## MnFe2Si (space group Fm-3m)
GGA-PBE results
density of states within about 0.2 eV of the Fermi level: 1.001 states/eV per atom
mean Fermi velocity: 1.299 10⁵ m/s
spin polarisation near the Fermi level: 98.48 %
largest spin moment on one atom: 2.418 μB